Relaxed structures from a DFT study of one impact of a neutral 25 eV Ar atom on α-quartz SiO2(0001) with 9.7 geminal silanols per nm², after adding 5.6 HF per nm²; incident along the normal, aimed at a point 0.1 Å from the highest Si atom, on a line that passes 0.63 Å from O 3.1 Å above the top and 0.63 Å from H 2.6 Å above the top

They can include metastable forms, forms that only their symmetry keeps from distorting, and reference structures, such as a clean host or a free molecule. Many lattices were held, and may come from another functional. Learned potentials proposed many of the starting structures, and made any amorphous part.

A slab (8 F, 36 H, 84 O and 35 Si atoms), relaxed in r2SCAN with the first 49 atoms held:
163
Lattice="6.4392 11.153 0 -12.8783 0 0 0 0 26.6" pbc="T T F"
O -7.98 0.035 2
H 0.004 0.703 2.009
O 0.299 1.628 2
H -4.596 2.296 2.009
O -4.301 3.221 2
H -9.195 3.89 2.009
O -8.9 4.815 2
H -0.916 5.483 2.009
O -0.621 6.408 2
H -5.515 7.076 2.009
O -5.221 8.001 2
H 2.764 8.669 2.009
O 3.058 9.595 2
H -1.836 10.263 2.009
H -6.244 0.006 2.192
H -10.844 1.599 2.192
H -2.565 3.192 2.192
H -7.164 4.786 2.192
H 1.115 6.379 2.192
H -3.485 7.972 2.192
H 4.794 9.565 2.192
O -5.337 0.274 2.441
O -9.937 1.867 2.441
O -1.658 3.46 2.441
O -6.257 5.053 2.441
O 2.022 6.647 2.441
O -2.578 8.24 2.441
O -7.177 9.833 2.441
Si -8.772 0.968 3.098
Si -0.493 2.562 3.098
Si -5.092 4.155 3.098
Si 3.187 5.748 3.098
Si -1.413 7.341 3.098
Si -6.012 8.935 3.098
Si 2.267 10.528 3.098
O -3.202 0.513 3.697
O -7.801 2.107 3.697
O 0.478 3.7 3.697
O -4.122 5.293 3.697
O -8.721 6.887 3.697
O -0.442 8.48 3.697
O -5.042 10.073 3.697
O -0.869 1.538 4.291
O -5.468 3.131 4.291
O -10.068 4.724 4.291
O -1.789 6.317 4.291
O -6.388 7.911 4.291
O 1.891 9.504 4.291
O -2.709 11.097 4.291
Si -2.134 0.736 4.894
Si -6.738 2.341 4.901
Si 1.543 3.93 4.9
Si -3.062 5.521 4.903
Si -7.662 7.123 4.908
Si 0.626 8.702 4.896
Si -3.971 10.285 4.889
O -6.238 0.927 5.505
O -10.837 2.511 5.49
O -2.593 4.108 5.537
O -7.159 5.725 5.544
O 1.145 7.307 5.523
O -3.479 8.876 5.499
O 4.826 10.491 5.505
O -2.858 1.564 6.085
O -7.411 3.19 6.108
O 0.88 4.779 6.118
O -3.766 6.357 6.099
O 4.511 7.972 6.098
O -0.087 9.541 6.086
O -4.674 11.117 6.081
Si -11.186 1.46 6.669
Si -2.913 3.047 6.72
Si -7.442 4.678 6.749
Si 0.853 6.275 6.737
Si -3.824 7.853 6.708
Si 4.497 9.467 6.716
Si -0.156 11.037 6.688
O 0.197 1.696 7.225
O -8.08 0.147 7.268
O -5.279 8.118 7.343
O 3.022 9.776 7.315
O -4.368 3.261 7.391
O -8.898 4.909 7.409
O -0.611 6.547 7.372
O -5.54 0.063 7.909
O -10.137 1.657 7.887
O -1.817 3.216 7.902
O -6.326 4.866 7.918
O 1.959 6.486 7.908
O -2.713 8.04 7.875
O 5.572 9.659 7.905
Si -8.802 0.967 8.465
Si -0.495 2.475 8.455
Si -1.393 7.385 8.515
Si 2.256 10.569 8.492
Si -5.063 4.109 8.586
Si 3.236 5.743 8.586
Si -6.024 8.906 8.564
O -7.818 2.119 9.03
O -3.294 0.604 9.138
O 0.494 3.576 9.071
O -0.448 8.564 9.106
O -3.97 5.121 9.216
O -5.02 10.048 9.152
O -8.629 6.794 9.263
O -0.856 1.426 9.637
O 2.715 4.732 9.736
O -6.452 7.927 9.735
O 1.907 9.541 9.702
O -2.693 11.127 9.695
O -5.556 3.152 9.803
O -1.729 6.399 9.752
Si -2.175 0.78 10.292
Si -6.91 2.45 10.325
Si 1.47 3.901 10.316
Si 0.613 8.79 10.29
Si -3.876 10.192 10.286
Si -2.883 5.456 10.352
Si -7.544 6.909 10.498
F -6.378 5.78 10.702
O -3.241 8.806 10.789
F 1.114 7.381 10.856
F 4.636 10.491 10.85
F -6.466 1.074 11.013
O -10.912 2.526 11.025
O -2.148 4.141 10.977
H -1.195 4.303 11.212
H -10.024 2.545 11.424
H -7.941 4.172 11.434
O 0.568 4.726 11.414
H 0.629 5.698 11.368
H -2.662 2.577 11.49
O -7.745 3.206 11.472
F -8.475 5.827 11.528
H -0.3 10.441 11.484
O -2.664 1.591 11.6
F -3.612 6.174 11.564
F -7.877 8.016 11.646
O 0.029 9.53 11.608
F -4.493 10.937 11.554
H -3.504 8.524 11.704
H 3.13 9.678 12.243
H 0.519 1.46 12.382
H -6.899 9.382 12.499
H -5.872 5.777 12.634
H -1 1.451 12.744
H 1.633 9.611 12.669
H 3.513 6.51 12.876
O 2.544 9.418 12.976
O -0.116 1.19 13.075
O -4.138 8.401 13.342
O -6.511 9.683 13.346
H -6.517 10.69 13.29
H -4.969 6.763 13.428
H 2.863 7.859 13.395
H -4.938 9.005 13.385
O -5.71 6.118 13.534
O 3.235 6.972 13.704
H -3.53 8.705 14.034
H -6.824 6.934 14.243
H -8.54 7.289 14.252
H -7.254 8.472 14.352
O -7.507 7.566 14.691

A slab after an impact (8 F, 30 H, 81 O and 35 Si atoms), relaxed in r2SCAN with the first 49 atoms held:
154
Lattice="6.4392 11.153 0 -12.8783 0 0 0 0 26.6" pbc="T T F"
O -7.98 0.035 2
H 0.004 0.703 2.009
O 0.299 1.628 2
H -4.596 2.296 2.009
O -4.301 3.221 2
H -9.195 3.89 2.009
O -8.9 4.815 2
H -0.916 5.483 2.009
O -0.621 6.408 2
H -5.515 7.076 2.009
O -5.221 8.001 2
H 2.764 8.669 2.009
O 3.058 9.595 2
H -1.836 10.263 2.009
H -6.244 0.006 2.192
H -10.844 1.599 2.192
H -2.565 3.192 2.192
H -7.164 4.786 2.192
H 1.115 6.379 2.192
H -3.485 7.972 2.192
H 4.794 9.565 2.192
O -5.337 0.274 2.441
O -9.937 1.867 2.441
O -1.658 3.46 2.441
O -6.257 5.053 2.441
O 2.022 6.647 2.441
O -2.578 8.24 2.441
O -7.177 9.833 2.441
Si -8.772 0.968 3.098
Si -0.493 2.562 3.098
Si -5.092 4.155 3.098
Si 3.187 5.748 3.098
Si -1.413 7.341 3.098
Si -6.012 8.935 3.098
Si 2.267 10.528 3.098
O -3.202 0.513 3.697
O -7.801 2.107 3.697
O 0.478 3.7 3.697
O -4.122 5.293 3.697
O -8.721 6.887 3.697
O -0.442 8.48 3.697
O -5.042 10.073 3.697
O -0.869 1.538 4.291
O -5.468 3.131 4.291
O -10.068 4.724 4.291
O -1.789 6.317 4.291
O -6.388 7.911 4.291
O 1.891 9.504 4.291
O -2.709 11.097 4.291
Si -2.124 0.73 4.877
Si -6.737 2.327 4.911
Si 1.535 3.942 4.911
Si -3.066 5.524 4.909
Si -7.66 7.108 4.902
Si 0.623 8.707 4.891
Si -3.971 10.292 4.894
O 4.903 10.465 5.372
O -10.841 2.535 5.531
O 1.142 7.302 5.476
O -3.463 8.893 5.519
O -6.253 0.925 5.566
O -2.629 4.104 5.553
O -7.221 5.71 5.578
O -2.818 1.542 6.096
O -7.426 3.176 6.107
O 0.862 4.805 6.116
O -3.754 6.379 6.105
O 4.515 7.968 6.081
O -0.099 9.527 6.084
O -4.668 11.132 6.085
Si 4.5 9.493 6.592
Si -11.158 1.466 6.707
Si -2.903 3.026 6.736
Si 0.891 6.31 6.726
Si -3.775 7.868 6.735
Si -0.15 11.001 6.739
Si -7.463 4.644 6.78
O 3.028 9.907 7.081
O -8.069 0.071 7.349
O 0.229 1.679 7.286
O -4.354 3.189 7.441
O -5.242 8.155 7.372
O -8.884 4.788 7.548
O -0.514 6.632 7.455
O 2.096 6.537 7.778
O 5.542 9.704 7.81
O -10.085 1.631 7.911
O -1.793 3.219 7.898
O -6.296 4.857 7.89
O -2.677 8.037 7.913
O 0.911 11.098 7.963
Si 2.303 10.441 8.421
Si -8.774 0.916 8.537
Si -0.496 2.466 8.497
Si -6.013 9.066 8.465
Si -5.068 4.079 8.6
Si 3.232 5.755 8.61
Si -1.359 7.396 8.607
O -5.07 10.25 9.03
O -7.743 2 9.109
O 0.51 3.555 9.115
O -3.279 0.391 9.218
O -4.001 5.122 9.215
O -8.542 6.767 9.231
F 2.209 9.13 9.302
O -0.516 8.545 9.366
O -0.909 1.429 9.67
O -1.775 6.338 9.754
O -6.427 8.208 9.767
O -2.748 11.12 9.793
O -5.601 3.212 9.86
O 2.535 5.011 9.855
Si -2.159 0.67 10.349
Si -7.456 7.131 10.344
Si -4.089 10.402 10.305
Si -7.029 2.673 10.393
Si 1.41 3.982 10.389
Si -2.917 5.404 10.373
F -6.53 5.951 10.835
Si -0.03 8.807 10.908
F 4.8 10.44 10.921
O -10.539 2.778 10.995
O -7.969 3.807 11.04
O -2.221 4.079 11.004
O -3.701 9.029 11.049
O 0.532 10.3 10.968
H -8.89 3.488 11.179
H -1.26 4.235 11.261
F 1.087 7.74 11.327
F -11.281 0.174 11.377
H -10.953 2.012 11.428
F -6.719 1.623 11.541
H -2.684 2.478 11.514
O 0.381 4.564 11.487
O -2.761 1.492 11.604
F -3.662 6.149 11.567
F -8.167 7.667 11.653
H -4.35 8.645 11.722
H -2.144 8.7 11.685
H 0.906 10.679 11.815
O -1.221 8.492 11.977
H 0.745 5.056 12.326
H -4.05 0.753 12.706
H -5.294 7.058 12.727
O -5.274 8.012 12.922
H 1.833 6.539 13.023
H -6.205 8.284 12.995
O -4.806 0.288 13.135
H -5.461 0.992 13.268
O 1.342 5.837 13.486
H -1.017 7.74 13.568
H 0.583 6.333 13.912
O -0.772 7.23 14.38
H -0.671 7.889 15.082

A free molecule (4 H and 2 O atoms), relaxed in r2SCAN:
6
pbc="F F F"
O 0.561 -1.047 -0.419
O -1.074 1.185 0.202
H -0.347 0.617 -0.124
H -0.669 2.056 0.327
H 0.046 -1.529 0.249
H 1.483 -1.282 -0.233
